Simulation summary

r2SCAN gives a BaPd₂S₄(001) slab (P2₁/m) (half a plane of Ba₂S₂ termination above S, from the bulk band edges) a VBM depth below vacuum of 3.86 eV.
HSE06 gives a Mg₂CdO₃(101̄1) slab (P3̄m1) (half a plane of O termination above Mg, O and Mg, from the bulk band edges) a VBM depth below vacuum of 6.49 eV.
r2SCAN+U gives a Ba₂LaMoO₆(111̄) slab (C2/m) (O termination above Ba, from the bulk band edges) a VBM depth below vacuum of 2.50 eV.
HSE06 gives a Ca₃IrO₆(010) slab (P2₁/c) (O termination above O, from the bulk band edges) a VBM depth below vacuum of 6.69 eV.
HSE06 gives the (11-2) surface of BaCr(PO4)2 (C2/m) (ending in O over O and 2 O, from the bulk band edges) a VBM depth below vacuum of 8.92 eV.
HSE06 gives a CuAu-ordered Ga₀.₅Al₀.₅As(001) slab (P4̄m2) (half a plane of Ga termination above As, from the bulk band edges) a VBM depth below vacuum of 5.27 eV.
r2SCAN gives the (10-2) surface of BaPdF5 (C2/c) (ending in 2 F over BaPdF, from the bulk band edges) a VBM depth below vacuum of 6.17 eV.
HSE06 gives an IrGa₃(001) slab (P4₂/mnm) (Ga termination above half a plane of Ga and IrGa, from the bulk band edges) a VBM depth below vacuum of 4.19 eV.